| formula | case | functional | B–O bond length at the defect [angstrom] |
|---|---|---|---|
| MgO (magnesium oxide) | B-on-Mg substitution (B_Mg), -1 charge state, point group C4v | RPBE at r²SCAN's lattice | 1.387 |